{"formula": "C", "sg": "Fd-3m", "case": "nearest-neighbor V_C–Si_C pair, charge -1, spin 1/2, about C2h symmetry, nucleus: C with 3 C at 1.52 to 1.56 Å and 1 Si at 1.95 Å, 2.68 Å from the atom with the most spin, mean of 2 alike", "xc": "HSE06", "¹³C isotropic hyperfine parameter a_iso [MHz]": -8.62, "¹³C anisotropic hyperfine parameter b (A∥ = a + 2b) [MHz]": -0.43, "spin density integrated over the atom's Voronoi cell [electrons]": -0.004, "PAW-sphere s spin population of the atom [electrons]": -0.001, "spin-up minus spin-down p occupation in the atom's PAW sphere [electrons]": -0.003}
{"formula": "4H-SiC", "case": "nearest-neighbor O_i–P_C pair, 4H polytype, charge 0, spin 1/2, on the quasi-cubic site of C, about C1 symmetry, nucleus: C with 4 Si at 1.86 to 1.90 Å, 5.4 Å from the atom with the most spin", "xc": "HSE06", "remark": "this charge is never the stable one; probably depends on the cell's size; sensitive to the k-mesh; rough, as it's sensitive to the k-mesh", "¹³C isotropic hyperfine parameter a_iso [MHz]": 37.8, "¹³C anisotropic hyperfine parameter b (A∥ = a + 2b) [MHz]": 0.78}